Y₂Ge₃ (001) (No. 71) (t_film = 12.5 Å) was studied in r2SCAN meta-GGA, where its surface energy equals 1.8 J/m².
Within rMS-RPBEl, Ga_Ti in Ti₂C (No. 141) (1 in every 16 substituted) is found to have a density of states within about 0.4 eV of the Fermi level of 0.536 states/eV per atom.
In substituting for Cd in Mg2CdHgSe4 (P3m1) (1 in 4) was studied in PET-OMat-S (machine-learned potential), where its substitution energy equals 0.4 eV.
Within r2SCAN-L, neutral V_Ru in Hf₃Ru₂Ir (No. 123) (24-atom simulation cell, with respect to the elemental phases) (remark: doubtful: it includes the strain energy of another functional's geometry) is found to have a defect formation energy of 2.1 eV.
Mn substituting for Cu in Cu2ZnGaTe4 (I-42m) (1 in 8) was studied in DFT (PBEsol), where its density of states within about 0.4 eV of the Fermi level equals 0.358 states/eV per atom, its spin polarisation near the Fermi level equals 10.48 %, its net spin moment of the cell equals 4.472 μB and its largest spin moment on one atom equals 4.044 μB.
Within HSE06 hybrid DFT, a film with its surfaces parallel to the (100) planes of NbPt₃ (~9 Å thick, outermost Pt replaced by Au) is found to have a calculated band gap of 0.0 eV.
Within r2SCAN-L, neutral V_Au (14-fold site) in BaAu₈Cu₄ (No. 12) (calculated in a cell of 26 atoms) is found to have a density of states within about 0.4 eV of the Fermi level of 0.261 states/eV per atom.
Fe_Co in ZrNbCoSi₂ (No. 119) (1 in every 5 substituted) was studied in r2SCAN meta-GGA, where its density of states within about 0.4 eV of the Fermi level equals 0.579 states/eV per atom, its spin polarisation near the Fermi level equals -1.12 %, its net spin moment of the cell equals 11.16 μB and its largest spin moment on one atom equals 2.590 μB.
Within optB86b-vdW, Y_Sr (9-fold site) in n = 3 Ruddlesden–Popper Sr₄Ti₃O₁₀ (with 25% yttrium) (remark: doubtful) is found to have a net spin moment of the cell of 0.283 μB and a largest spin moment on one atom of 0.129 μB.
The (11-20) surface of GaB2P2Sb (P3m1) (3.6 Å film) was studied in HSE06 hybrid DFT, where its electron affinity equals 3.8 eV.
Within HISS, Nb₂TiMoC₄ (100) (No. 119) (t_film = 6.6 Å) is found to have a work function of 3.6 eV.
Within HSE06 hybrid DFT, Al_Fe in Hf₄FePt (No. 124) (1 in every 4 substituted) is found to have a substitution energy of -0.8 eV.